Calculated properties

When Mn2B (Fddd) is calculated with MN15-L, the density of states N(E) averaged over approximately E_F ± 0.4 eV is 0.881 states/eV per atom.
When La2NiP (Pnma) is calculated with GGA-PBEsol, the density of states N(E) averaged over approximately E_F ± 0.4 eV is 0.756 states/eV per atom, the Voigt–Reuss–Hill shear modulus is 32.40 GPa, the E_Hill is 84.49 GPa, the Hill-averaged Poisson ratio is 0.304, the longitudinal sound velocity v_l (polycrystalline) is 4.114 km s⁻¹ and the polycrystalline shear wave velocity is 2.185 km s⁻¹.
When AlLa2 (Pnma) (same cell size and shape as La2Pt) is calculated with GGA-PBEsol, the density of states N(E) averaged over approximately E_F ± 0.4 eV is 1.057 states/eV per atom.
When Lu6As2Sb3Bi (C2/m) (same cell size and shape as Y6As2Sb3Bi) is calculated with r²SCAN, the density of states N(E) averaged over approximately E_F ± 0.4 eV is 0.108 states/eV per atom.